First-principles data

1. Ga2IrSr in Cmcm, no. 63: r2SCAN elastic constant (C44) 31.0 GPa, elastic constant (C55) 57.9 GPa, elastic constant (C66) 19.5 GPa